crystal, symmetry, case, functional, remark, result
gallium arsenide, -, "complex of a Si atom occupying an As lattice site and a Zn atom occupying a Ga lattice site, charge -1, spin 1/2, about C3v symmetry, nucleus: Zn with 3 As at 2.43 Å and 1 Si at 2.55 Å, part of the defect, 2.55 Å from the atom with the most spin", HSE06, -, C_Q(⁶⁷Zn) 18.1 MHz; asymmetry parameter η 0.00; local spin population from Voronoi analysis 0.141 electrons; atomic s spin population ρ_s (PAW sphere) 0.002 electrons; local p-channel spin population (PAW-sphere projection) 0.056 electrons; N_d↑ − N_d↓ in the atom's PAW sphere 0.009 electrons
bare (111)-oriented copper surface, -, "surface Cu atom (bonded to 9 Cu, and to I of the adsorbate; level with the adsorbate-free surface's top heavy atom; one of 8 alike) beside reacted InI3 (split into In (on Cu) and 3 × I (on Cu)), coverage 1.14 per nm²", RPBE ΔSCF on r²SCAN+rVV10 geometries, "its lab check passed, but had no case like this; other products may be lower", "Cu 2p3/2 core-level binding energy (CLBE, Fermi-level reference, aligned to one measured peak) 932.70 eV; Cu 2p3/2 binding energy shift relative to the substrate peak -0.11 eV"
glassy GeSe, -, "reaction Ge-Ge + HCl → Ge-Cl + H-Ge of one molecule with one Ge-Ge bond, at one 2.6 Å bond picked for a low transition state, with the attacked Ge bonded to 3 Se and 1 Ge, and the leaving Ge to 2 Se and 1 Ge at angles of 92° and 93° to the bond", r²SCAN+rVV10, a learned potential made the glass, zero-point vibrational energy correction for the pre-reactive complex with respect to the separated molecule and glass 0.02 eV
isolated slab with 6 metal-atom layers built from bulk P42/nmc Hf₀.₅Zr₀.₅O₂ in the (101) orientation, -, "indexed on a 3.6 × 3.6 × 5.2 Å cell, Hf and Zr in alternate planes, with 2 H2O taken up on each face, doped with 2 N for O and 1 O vacancy per 45 Å² cell, dopants in the middle layers", r²SCAN on r²SCAN+rVV10 geometries, not checked against measurements, solution energy with NH₃ consumed and H₂O released 2.697 eV per N
aluminum nitride, -, "complex of a Ti atom occupying an Al lattice site and a Zr atom occupying an Al lattice site, charge -1, spin 1/2, about Cs symmetry, nucleus: Ti with 4 N at 2.01 to 2.09 Å, part of the defect, 2.66 Å from the atom with the most spin", DD-PBE0 on HSE06 geometries, not checked against measurements; the ground state is unsure, e²qQ/h of ⁴⁷Ti -36.7 MHz
amorphous In-Ga-Zn oxide (In:Ga:Zn = 3:1:1), -, "In atom (bonded to 4 O; to 5 O without the defect; 2.37 Å from the defect) at an O vacancy (charge +2; the missing O was bonded to 2 In and 2 Zn; nearest metals Zn at 2.1 Å, In at 2.2 Å, In at 2.4 Å, Zn at 3.1 Å and In at 3.8 Å)", r2SCAN, "such values missed their lab check, which had only other elements; a learned potential made the glass", ¹¹⁵In NMR quadrupolar coupling parameter C_Q -314 MHz; electric field gradient asymmetry parameter 0.55
gaseous La(OH)(OEt)2, -, name: diethoxo(hydroxo)lanthanum, binary-encounter-Bethe (BEB) theory on G0W0 levels//ωB97X-D3(BJ), not checked against measurements, peak total electron-impact ionisation cross-section 24.3 Å²; peak position of the electron-impact ionization cross section 77 eV
hydrolytic Si–N scission by the acid H₃O⁺(aq) in a SiF₃-NHSiH₃ cluster representing silicon nitride, -, "2 further explicit waters, etchant at 1 mol/L, associative path", PBE0-D3(BJ)/SMD//B3LYP-D4, this method missed its lab check, "reactant-complex free energy at 25 °C, referenced to the free reactants 31.1 kJ mol⁻¹; ΔG_TS1 relative to the sum of the isolated reactants (Si–O bond making, T = 25 °C) 53.1 kJ mol⁻¹; G_rel of the 1st intermediate (adduct, T = 25 °C, referenced to separated reactants) 49.6 kJ mol⁻¹; relative free energy of the second transition structure (H transfer) at 25 °C, with the sum of the isolated reactants set to zero 45.6 kJ mol⁻¹; Gibbs free energy of the second intermediate (adduct) relative to the separated reactants at 25 °C 6.9 kJ mol⁻¹; Gibbs free energy of TS3 (Si-O bond formation) relative to the separated reactants at 25 °C 28.2 kJ mol⁻¹"
isolated neutral Hf–Tl diatomic system, -, "lowest electronic state found, spin-unrestricted", scalar-relativistic r²SCAN, -, difference between the numbers of majority- and minority-spin electrons at 1 Å 3; difference between the numbers of majority- and minority-spin electrons at 1.1 Å 5; difference between the numbers of majority- and minority-spin electrons at 1.2 Å 5; difference between the numbers of majority- and minority-spin electrons at 1.3 Å 5; difference between the numbers of majority- and minority-spin electrons at 1.4 Å 5; difference between the numbers of majority- and minority-spin electrons at 1.5 Å 5
a-GaZnO (Ga:Zn = 1:2), -, "Zn atom (bonded to 4 O; 2.34 Å from the defect) at interstitial H (charge -1; as a hydroxyl; nearest metals Zn at 2.3 Å, Zn at 2.4 Å, Zn at 2.4 Å, Zn at 2.7 Å and Ga at 2.9 Å)", HSE06 on r²SCAN geometries, "such values missed their lab check; a learned potential made the glass; it may ionize in a larger cell; metals trap two of the electrons, and in HSE06 such forms are almost never as stable as charge +1; includes a lasting rearrangement of the glass", ⁶⁷Zn quadrupole coupling constant (C_Q) 19.5 MHz
V_N near the a-Al₂O₃/a-Si₃N₄ interface, -, "3.1 Å into the amorphous Si3N4 from interface 2, at a site bonded to 3 Si", TASK, one site in one model; one charge is only metastable; the glass itself may hold the carrier; not converged with the cell's size; the same calculation in HSE06 missed its lab check, (+3/+1) charge transition level above the a-Si₃N₄ VBM -0.27 eV
isolated Fe adatom on single-layer MoTe₂, -, -, r²SCAN+rVV10, this method missed its lab check on metal adatoms, "E_ads (vs. isolated atom, negative = bound) -1.649 eV"
MoSi2, I4/mmm, Fe migration by the interstitial mechanism, RPBE on r²SCAN geometries, not checked against measurements; may not be converged with the cell's size, "solution energy at the highest saddle point, relative to bulk Fe 5.79 eV"
a-InZnO (In:Zn = 1:2), -, "O atom (neighbours In at 2.05 Å (which has 4 O), In at 2.15 Å (5 O), In at 2.27 Å (5 O); 2.35 Å from the defect) at an O vacancy (charge +2; the missing O was bonded to 2 In and 2 Zn; nearest metals Zn at 2.2 Å, In at 2.5 Å, Zn at 2.6 Å, In at 2.6 Å and Zn at 3.3 Å)", LAK on r²SCAN geometries, such values missed their lab check; a learned potential made the glass, electric quadrupole coupling constant C_Q of the O-17 nucleus 5.13 MHz; electric field gradient asymmetry parameter 0.11
a-InGaZnO (In:Ga:Zn = 3:1:2), -, O atom (of those within 4 Å) whose 1s level changes most at an O vacancy (charge 0), LAK with a full core hole on r²SCAN geometries, such values missed their lab check; a learned potential made the glass; some sites may ionize in a larger cell; some sites include a lasting rearrangement of the glass, "O K-edge absorption centroid shift relative to the same atom without the defect, averaged over 24 sites -0.04 eV; O K-edge XAS center-of-mass shift relative to the same atom with no defect (bottom of the range over 24 sites) -0.43 eV; shift of the intensity-weighted mean energy of the oxygen K-edge absorption from the same atom's defect-free value, maximum over 24 sites 0.37 eV; site-to-site variation in the centroid shift of the oxygen K-edge absorption spectrum (1σ, 24 sites) 0.21 eV; shift of the intensity-weighted mean energy of the oxygen K-edge absorption from the same atom's defect-free value, averaged across the 5 sites where the absorber is bound to 3 In and 1 Zn 0.06 eV; O K-edge XAS centroid shift versus the same atom in the defect-free cell, averaged over 5 sites with 1 In, 1 Ga and 2 Zn neighbours -0.09 eV"
F-terminated m-HfO₂(1̄11) (18.3 F nm⁻²), -, "Hf atom (bonded to 4 N, and to F of the surface) of intact adsorbed Hf(NEtMe)4, coverage 0.76 per nm²", PBEsol ΔSCF on r²SCAN+rVV10 geometries, "not checked against measurements; the surface is metastable, as it has a lower form; a bond of the surface opens; less sure for a transition metal in a compound", ΔBE(Hf 4f7/2) vs. Hf bonded to 4 N in Hf(NEtMe)4(g) 1.40 eV
atomic H adsorbed on Ni-terminated δ-Ni2Si(100) (axes b < a < c) precovered with 9.6 SiCl per nm², -, 1.05 nm² cell, rev-vdW-DF2, an adsorbed state may be short-lived, q_ads (Bader) -0.33 e; adsorption-induced work function change 0.01 eV; highest harmonic vibrational frequency of the adsorbate 1638 cm^-1
tetragonal ordered In₀.₅Al₀.₅P, P4̄m2, Ta at an interstitial site, r2SCAN, -, nearest-neighbor Ta-P distance (charge state +4) 2.39 Å; nearest-neighbor Ta-Al distance (charge state +2) 2.68 Å; nearest-neighbor Ta-Al distance (charge state +1) 2.65 Å; nearest-neighbor Ta-Al distance (charge state 0) 2.66 Å; nearest-neighbor Ta-Al distance (charge state -1) 2.62 Å
"CH₂CCHN* → CH₂CCN* + H*, Al/Cu-terminated θ-CuAl₂(101)", -, -, rev-vdW-DF2, this method missed its lab check; the surface itself rearranges, activation barrier relative to the adsorbed reactant 1.39 eV
HfF4(-111), -, "ligand transfer F* + SiCl2(CH3)2 → Cl* + SiFCl(CH3)2, which hands Cl to a top Hf atom (originally bonded to 6 F), 1.78 nm² cell", transition-state theory on ωB97M-V//r²SCAN+rVV10, r2SCAN+rVV10 missed its lab check on barriers, "log10 of the reaction rate per free site (s⁻¹) from the gas at 1 Torr and 150 °C 0.2; log10 of the reaction rate per free site (s⁻¹) from the gas at 1 Torr and 250 °C 0.1; log10 of the reaction rate per free site (s⁻¹) from the gas at 1 Torr and 350 °C 0.0; log10 k_ads→TS (s⁻¹) at 150 °C, adsorbed state as reactant 6.2; log10 k_ads→TS (s⁻¹) at 250 °C, adsorbed state as reactant 7.3; log10 k_ads→TS (s⁻¹) at 350 °C, adsorbed state as reactant 8.0"
an N vacancy near the interface of Si3N4 on the polar faces of GaN, -, "6.0 Å into the GaN from interface 2, the N face, (000-1), of GaN against Si3N4, at a site bonded to 4 Ga", r2SCAN, one site in one model; the same calculation in HSE06 missed its lab check, "effective electron correlation energy, U_eff, of the defect in charge state +2 0.02 eV; effective electron correlation energy, U_eff, of the defect in charge state +1 2.39 eV; effective electron correlation energy, U_eff, of the defect in charge state 0 0.17 eV"
a-InGaZnO (In:Ga:Zn = 3:2:1), -, "O atom (bonded to 1 In, 1 Ga and 1 Zn at 1.82 to 2.23 Å), defect-free, quenched sample 7", r2SCAN, such values missed their lab check; a learned potential made the glass, electric quadrupole coupling constant C_Q of the O-17 nucleus -3.58 MHz; electric field gradient asymmetry parameter 0.59
α-cristobalite SiO₂(101) with a single-silanol density of 4.9 × 10^14 cm⁻², -, "etch step (*O)3SiF + HF(g) + HF(g) → (*O)2SiF2 + *OH + HF(g) (HF breaking the Si-O back bond, with a second HF as the proton's relay), 1.63 nm² cell", ωB97M-V//r²SCAN+rVV10 with a CCSD(T) cluster correction, not checked against measurements, "total binding energy of the two co-adsorbed molecules before reaction (negative if bound) -1.12 eV; reaction energy from the separated reactants to the separated products 0.17 eV; final-state energy before desorption, relative to the separated reactants -0.17 eV"
amorphous Ta₂O₅ surface with OH at an areal density of 4.7 nm⁻², -, "Hf atom (in C6H16HfN2; bonded to 2 N, and to 3 O of the surface) of the adsorbed product of the step O-H* + O-Hf(NEtMe)3* → (O)2Hf(NEtMe)2* + HNEtMe (earlier: Hf(NEtMe)4 binds at O-H and loses NEtMe as HNEtMe), coverage 0.79 per nm²", PBEsol ΔSCF on r²SCAN+rVV10 geometries, "its lab check passed, but had no case like this; one small patch, and a learned potential made the glass; the surface is metastable, as it has a lower form; its calibration, in a metal, may not carry over; the product may have lower forms; less sure for a transition metal in a compound", "Hf 4f7/2 core ionization energy (relative to the vacuum level of the surface with no adsorbate, calibrated using one experimental peak) 20.09 eV"
oxidation of the Ge–H bond in GeH₃-H by ClO⁻ in water, -, "3 further explicit waters, etchant at 1 mol/L, one-step oxidation", r²SCAN-D4/SMD//B3LYP-D4, "this method missed its lab check; the change with temperature is unreliable; B3LYP-D4 and ωB97M-V disagree, so the saddle may be misplaced; only the oxidant's O transfer was searched, and its Cl transfer may be much faster; ωB97M-V's barriers for Ge and SiGe are far above those from measured etch rates", log10 of the per-bond transition state theory rate in s⁻¹ at 80 °C in 1 M etchant -0.3
cubic AlSc, Pm3̄m, "Mg atom occupying an Al lattice site, rich limits set by the pure elements or spontaneous vacancies, ignoring other compounds", optB86b-vdW on r²SCAN geometries, not checked against measurements, "solution energy of Mg under Sc-rich conditions, relative to bulk Mg -0.37 eV; solution energy of Mg under Al-rich conditions, relative to bulk Mg 0.58 eV"
sapphire (alumina), -, "complex of a C atom occupying an O lattice site and a Ge atom occupying an Al lattice site, charge 0, spin 1/2, about C1 symmetry, nucleus: O with 3 Al at 1.87 to 1.99 Å and 1 Ge at 2.03 Å, 2.76 Å from the atom with the most spin", r²SCAN on HSE06 geometries, in a test radical the isotropic part was over 25% off the all-electron value, ¹⁷O isotropic hyperfine coupling constant -8.03 MHz; anisotropic ¹⁷O hyperfine coupling constant b (A∥ = a + 2b) -3.85 MHz
Si2N2O, Cmc21, "Mn on Si's site, net spin 4 μB at charge -1 and 5 μB at charge -2", r²SCAN + one-dimensional multiphonon theory with HSE06 coupling, "from an extrapolated curve; other routes probably dominate; such values missed their lab check badly, and real capture can be far faster", "hole capture cross-section σ_p at 300 K via direct multiphonon emission, defect charge q = -2 before capture 1.4e-23 cm²"
gaseous SiH(OEt)3, -, name: triethoxysilane, binary-encounter-Bethe (BEB) theory on G0W0 levels//ωB97X-D3(BJ), not checked against measurements, total electron-impact ionization cross section at 12 eV 0.352 Å²; total electron-impact ionization cross section at 15 eV 2.41 Å²; total electron-impact ionization cross section at 20 eV 7.86 Å²; total electron-impact ionization cross section at 30 eV 16.3 Å²; total electron-impact ionization cross section at 50 eV 23.7 Å²; total electron-impact ionization cross section at 70 eV 25.6 Å²
the gas-phase ligand exchange GaF3 + SnCl4 → GaClF2 + SnCl3F, -, -, PBE0-D3(BJ) on a saddle from the learned potential OrbMol-v2, not checked against measurements; DFT didn't confirm this saddle, "zero-point-exclusive TS energy relative to the reactants at infinite separation (S = 0 path, elementary step 2 of 2) -71.0 kJ mol⁻¹"
N₂H₄ adsorbed on the Ir(211) surface with 1.6 preadsorbed acetylacetonate ligands per nm², -, "1.82 nm² cell, acac: acetylacetonate", r²SCAN+rVV10//rev-vdW-DF2, "the same calculation in rev-vdW-DF2 missed its lab check on clean surfaces; the layer rearranges into a higher form than its reference, and a lower one may exist; the layer has a lower arrangement that the search missed; the search may have missed a lower arrangement of the layer; the clean surface's cell may differ in width", ΔΔE_ads vs. clean surface (positive = weaker binding) 0.04 eV
V_O–2H cluster near the SiO₂/4H-SiC(112̄0) heterointerface, -, 0.6 Å into the amorphous SiO2 from interface 1, r2SCAN, one site in one model; the passivant doesn't stay bonded at the defect; the defect moves or rebonds away from this site; not checked against measurements, binding energy (positive if bound) relative to 2 separate atoms of interstitial H 2.1 Å into the amorphous SiO2 (Fermi level at the VBM of 4H-SiC) 1.25 eV